DFT results

a calculation of effective masses (r²SCAN on HSE06's structure, without spin-orbit coupling) gives wurtzite CdO a minimum eigenvalue of the hole effective-mass tensor of 1.44 m_0, an effective hole mass mh* along the direction of largest mass of 2.59 m_0, an energy separation to the next band at the valence band maximum of 0.00 eV, a minimum energy separation to the next conduction band for states near the CBM of 4.28 eV, a smallest separation ΔE_min to the next band for near-edge hole states of 0.00 eV and an energy separation between the CBM and the opposite-spin conduction band edge of 0.00 eV.
a calculation of effective masses (r²SCAN on HSE06's structure, without spin-orbit coupling) predicts that Ba2SrAsN (Cmcm) has a minimum eigenvalue of the hole effective-mass tensor of 0.19 m_0, an effective hole mass mh* along the direction of largest mass of 0.63 m_0, an energy separation to the next band at the valence band maximum of 0.20 eV, a minimum energy separation to the next conduction band for states near the CBM of 0.10 eV, a smallest separation ΔE_min to the next band for near-edge hole states of 0.14 eV and a direction-averaged effective mass of electrons or holes, whichever is heavier (r2SCAN) of 0.40 m_0.
a calculation of effective masses (r²SCAN on HSE06's structure, without spin-orbit coupling) gives malayaite (CaSnSiO5) a minimum eigenvalue of the hole effective-mass tensor of 1.33 m_0, an effective hole mass mh* along the direction of largest mass of 24.76 m_0, an energy separation to the next band at the valence band maximum of 0.46 eV, a minimum energy separation to the next conduction band for states near the CBM of 2.60 eV and a smallest separation ΔE_min to the next band for near-edge hole states of 0.29 eV.
a calculation of effective masses (r²SCAN on HSE06's structure, without spin-orbit coupling) predicts that silver gold selenide (AgAuSe) (Cmme) has a minimum eigenvalue of the hole effective-mass tensor of 0.19 m_0, an effective hole mass mh* along the direction of largest mass of 1.11 m_0, an energy separation to the next band at the valence band maximum of 0.63 eV, a minimum energy separation to the next conduction band for states near the CBM of 0.71 eV, a smallest separation ΔE_min to the next band for near-edge hole states of 0.54 eV and a direction-averaged effective mass of electrons or holes, whichever is heavier (r2SCAN) of 0.39 m_0.
a calculation of effective masses (r²SCAN on HSE06+D3's structure, without spin-orbit coupling) predicts that Zn2P2Se6 (C2/m) has a minimum eigenvalue of the hole effective-mass tensor of 0.41 m_0, an effective hole mass mh* along the direction of largest mass of 2.82 m_0, an energy separation to the next band at the valence band maximum of 0.66 eV, a minimum energy separation to the next conduction band for states near the CBM of 0.28 eV, a smallest separation ΔE_min to the next band for near-edge hole states of 0.37 eV and an energy separation between the CBM and the opposite-spin conduction band edge of 0.00 eV.
a calculation of effective masses (r²SCAN on HSE06's structure, without spin-orbit coupling) gives sodium calcium gold antimonide (Na2Ca3AuSb3) (Amm2) a minimum eigenvalue of the hole effective-mass tensor of 0.19 m_0, an effective hole mass mh* along the direction of largest mass of 1.00 m_0, an energy separation to the next band at the valence band maximum of 0.85 eV, a minimum energy separation to the next conduction band for states near the CBM of 1.00 eV, a smallest separation ΔE_min to the next band for near-edge hole states of 0.23 eV and a direction-averaged effective mass of electrons or holes, whichever is heavier (r2SCAN) of 0.37 m_0.
a calculation of effective masses (r²SCAN on HSE06's structure, without spin-orbit coupling) gives Ag3AsO4 (P-43n) a minimum eigenvalue of the hole effective-mass tensor of 1.90 m_0, an effective hole mass mh* along the direction of largest mass of 1.90 m_0, an energy separation to the next band at the valence band maximum of 0.32 eV, a minimum energy separation to the next conduction band for states near the CBM of 4.15 eV, a smallest separation ΔE_min to the next band for near-edge hole states of 0.21 eV and a direction-averaged effective mass of electrons or holes, whichever is heavier (r2SCAN) of 1.90 m_0.
a calculation of effective masses (r²SCAN on HSE06's structure, without spin-orbit coupling) predicts that AcGaO3 (R-3c) has a minimum eigenvalue of the hole effective-mass tensor of 0.80 m_0, an effective hole mass mh* along the direction of largest mass of 1.90 m_0, an energy separation to the next band at the valence band maximum of 0.71 eV, a minimum energy separation to the next conduction band for states near the CBM of 1.12 eV and a smallest separation ΔE_min to the next band for near-edge hole states of 0.11 eV.